Calculated properties

Calculations on a hafnium–titanium defect pair (HfZr–TiZr) in monoclinic zirconia (P21/c) (charge -2, spin 1, about C1 symmetry, nucleus: O with 3 Zr at 2.11 to 2.20 Å and 1 Ti at 2.26 Å, 2.26 Å from the atom with the most spin) with HSE06 yield a PAW-sphere p spin population of the atom of 0.003 electrons.